First-principles data

compound; case; theory; remark; result
cyclo[CH(Si)CHCHCHCH] adsorbed on Si-terminated ZrSi2(021) (axes c < a < b); -; RPBE//rev-vdW-DF2; the same calculation in rev-vdW-DF2 missed its lab check; E_form (ref. SiH₄(g), CH₄(g), H₂(g)) 6.22 eV
cleavage of the Si–C bond in SiF₃-CH₂SiH₃ (model cluster for SiC or SiCO) by aqueous HF₂⁻; 3 extra explicit H2O, [etchant] = 1 M, associative pathway; ωB97M-V/SMD//B3LYP-D4; this method missed its lab check; "overall free-energy barrier ΔG‡ (25 °C, largest climb from the reactants or any earlier minimum) 102.5 kJ/mol; log10(k_Eyring/s⁻¹) per bond at 25 °C with 1 mol/L etchant -5.2; dilute-limit log k at 25 °C (k = second-order Eyring rate constant per bond in M⁻¹ s⁻¹) -5.2"
the gas-phase dissociative electron attachment e⁻ + TaHCl → TaCl⁻ + H; -; B2GP-PLYP-D3(BJ)//ωB97X-D3(BJ); "not checked against measurements; includes a large, rough spin-orbit shift; a ground state's spin is unsure"; thermochemical threshold at 0 K 1.67 eV
hydrolytic Si–N scission by the acid H₃O⁺(aq) in a Si(NH₂)₃-NHSiH₃ cluster representing silicon nitride; 3 extra explicit H2O, [etchant] = 1 M, associative pathway; r²SCAN-D4/SMD//B3LYP-D4; this method missed its lab check; "free energy of adduct intermediate IM3 with respect to the isolated reactants at 25 °C -30.9 kJ/mol; Gibbs free energy of the fourth transition state (3 H transfers) relative to the separated reactants at 25 °C -29.0 kJ/mol; relative Gibbs energy of intermediate 4 (adduct, 25 °C, separated reactants taken as zero) -99.9 kJ/mol; Gibbs energy change from the separated reactants to the fifth intermediate (adduct) at 25 °C -63.3 kJ/mol; Gibbs energy of the sixth transition state relative to the separated reactants (H transfer, 25 °C) -62.1 kJ/mol; relative free energy ΔG of the adduct intermediate Int6 at 25 °C with the separated reactants taken as zero -69.0 kJ/mol"
O vacancy at the 180° domain boundary on the (010) plane in polar Pca2₁ ZrO₂; opposite tetragonal distortion in the two domains, polar layers in registry, Pbca at the wall, q = +2, defect at (0.25, 0.75, 0.25) in the paraelectric parent cell, 3-fold O site, areal defect density 1/(54 Å²); r²SCAN+rVV10; "not checked against measurements; uncorrected for its images' field, which can attract the wall"; "defect–domain-wall binding energy (positive = attractive) -0.004 eV; unsigned energy difference of the defect between the two domains 0.000 eV"
gaseous W(PF3)2⁻; doublet, anion of: bis(trifluorophosphine)tungsten; PBE0-D3(BJ)//ωB97X-D3(BJ); -; electronic energy difference E(quartet) − E(doublet) 0.21 eV
the gas-phase dissociation IrFCl → IrCl + F; -; B2GP-PLYP-D3(BJ)//ωB97X-D3(BJ); not checked against measurements; bond cleavage energy at 0 K 4.59 eV
amorphous InGaZnO4; "Zn atom (bonded to 4 O; 3.57 Å from the defect) at an O vacancy (charge +2; the missing O was bonded to 1 In, 1 Ga and 1 Zn; nearest metals Ga at 2.1 Å, Zn at 2.1 Å, In at 2.5 Å, Ga at 3.0 Å and Zn at 3.4 Å)"; HSE06 on r²SCAN geometries; "such values missed their lab check; a learned potential made the glass"; ⁶⁷Zn quadrupole coupling C_Q (eQV_zz/h) 23.8 MHz
hydroxylated monoclinic HfO2(-111), with 2.3 terminal OH and 2.3 bridging OH per nm²; band of the O-H stretch of hydrogen-bonded OH bonded to two Hf (one mode per cell) at the reacting site after the step O-H* + HfBr4 → O-HfBr3* + HBr, 1.3 nm² cell; rev-vdW-DF2; the product may have lower forms; d_avg of the bonds involved in the stretching mode 1.016 Å
gas-phase dissociation GeCl2(NMe2)2⁺ → GeCl2(NMe2)⁺ + NMe2; -; ωB97M-V//ωB97X-D3(BJ); not checked against measurements; ΔE_diss(0 K) 2.33 eV
Si-alloyed polar Pca2₁ ZrO₂ with Si on 6.25% of cation sites; (001)-oriented film, ε = -3% (biaxial), one Zr₃₀Si₂O₆₄ special quasirandom structure, monodomain, x1 along the long cell axis, x3 along P referenced to fluorite; DFT-LDA; "not checked against measurements; functionals disagree widely"; piezoelectric modulus d33,f of a laterally clamped film along the surface normal -1.10 pm/V
surface reaction NH₂(ads) + O(ads) → NH(ads) + OH(ads) on Si-terminated PtSi(011) (lattice parameters b < a < c); -; harmonic transition-state theory on optB88-vdW//rev-vdW-DF2; "the same calculation in rev-vdW-DF2 missed its lab check on barriers; the surface itself rearranges"; "log10 of the forward rate coefficient in s⁻¹ per surface site at 200 °C, for unit coverages of the reactants 8.2; log10 of the forward rate coefficient in s⁻¹ per surface site at 300 °C, for unit coverages of the reactants 8.9; log10 of the forward rate coefficient in s⁻¹ per surface site at 400 °C, for unit coverages of the reactants 9.5; log10 k_b (s⁻¹ per site, unit coverages) at 300 °C 11.8"
substitutional yttrium at the Hf site in the 180° polarization domain wall lying on (010) in Pca2_1 HfO₂; tetragonal mode preserved across the wall, polar layers in registry, charge state -1, defect at (0, 0, 0) in the nonpolar parent cell, one defect per 53 Å² of wall, wall motion with O remaining inside its cation tetrahedron; r²SCAN on r²SCAN+rVV10 geometries; not checked against measurements; DW migration barrier, defect-free, same wall area 0.282 eV
the gas-phase reaction Co(acac)2 + H2 → CoH(acac) + Hacac; acac: acetylacetonato; PBE0-D3(BJ); -; "magnitude of the imaginary frequency at the transition state 842 cm^-1; length of the cleaving H-H bond at the saddle point 0.996 Å; d_TS(Co-O), breaking bond 2.981 Å; length of the incipient O-H bond at the first-order saddle point 1.247 Å; length of the incipient Co-H bond at the first-order saddle point 1.672 Å"
surface reaction COOH_ads → CO₂_ads + H_ads on single-crystal Mo(321); -; rev-vdW-DF2; -; "d_TS(O-H), breaking bond 1.24 Å; modulus of the imaginary harmonic frequency of the transition structure on a rigid slab 1353 cm^-1; transition-state net Bader charge of the adsorbate -1.21 e; ΔZPE‡ (forward) -0.20 eV"
amorphous Al₂O₃ surface with an OH density of 7.2 nm⁻²; "MoO2Cl2 adsorbed on a full inhibitor layer of 1-octanethiol (bound by OctSH + OH* → C8H17S* + H2O; 4.5 per nm²), less one molecule per cell,, 1.11 nm² surface unit cell"; rev-vdW-DF2//r²SCAN+rVV10; "not checked against measurements; includes a rearrangement of the surface; one patch of a glass that a learned potential made; the slab has a lower form"; adsorption energy for molecular (undissociated) adsorption, negative if favorable -0.72 eV